First-principles data

With r2SCAN+rVV10, we obtain for AgCuAl$_{2}$Te$_{4}$ in I-42m, no. 121 (evaluated at temperature T = 300 K) a median free path (heat carriers) of 66 nm, a median speed (heat carriers) of 1.7 km/s and a median lifetime (heat carriers) of 34 ps.